| compound | symmetry | case | method | remark | result |
|---|---|---|---|---|---|
| ErCuGe (erbium copper germanide) | P6₃mc, No. 186 | - | PBEsol | doubtful | DOS near EF (about ±0.2 eV) 2.268 states/eV per atom |
| UFeSi (uranium iron silicide) | Pnma, No. 62 | (010) face, 3.8 Å slab | LDA | - | DOS near EF (about ±0.2 eV) 1.472 states/eV per atom |
| ordered Ta₃W₀.₅Mo₀.₅(100) | I4/mmm, No. 139 | 11.4 Å slab | HISS | doubtful | DOS near EF (about ±0.2 eV) 0.780 states/eV per atom |
| SrLa₂ intermetallic | P3̄m1, No. 164 | - | HSE06 | - | DOS near EF (about ±0.2 eV) 1.066 states/eV per atom; average vF 2.729 10⁵ m/s |
| Zr₅Fe₄Rh intermetallic | P4/mmm, No. 123 | (101) face, 12.4 Å slab | r2SCAN | - | DOS near EF (about ±0.2 eV) 0.727 states/eV per atom; spin polarisation near the Fermi level -12.70 %; largest on-site spin moment 2.631 μB |
| HfCoSi (hafnium cobalt silicide) | I4/mmm, No. 139 | (100) face, 3.7 Å slab | PBEsol | - | DOS near EF (about ±0.2 eV) 1.238 states/eV per atom |
| Zr₆PdIn intermetallic | I4/mmm, No. 139 | - | HSE06 | - | DOS near EF (about ±0.2 eV) 0.691 states/eV per atom |
| Mn₄NiAuN₂ (manganese nickel gold nitride) | P6̄m2, No. 187 | (112̄0) face, 4.2 Å slab | PBEsol | doubtful | DOS near EF (about ±0.2 eV) 0.675 states/eV per atom; spin polarisation near the Fermi level -32.62 %; largest on-site spin moment 3.100 μB |